Task: estimate the HSE06+BSE result for Cs4BiAsO5 (Cm).
Answer: median energy of optical transitions 7.426 eV

Task: estimate the r2SCAN result for AlBiO3 (C2/m) (+2% biaxial strain in the (001) plane).
Answer: median energy of optical transitions 6.955 eV, strain energy 4.781 meV atom⁻¹ and average in-plane stress (tensile positive) 3.451 GPa

Q: What does r2SCAN+D3(BJ) give for monoclinic ZrSe3 (P21/m) (+3% biaxial strain in the (001) plane)?
A: The median energy of optical transitions is 4.399 eV, the strain energy is 15.57 meV atom⁻¹ and the average in-plane stress (tensile positive) is 3.351 GPa.

Q: What does r2SCAN+D4 give for monoclinic BiSeBr (P21/m)?
A: The median energy of optical transitions is 4.314 eV.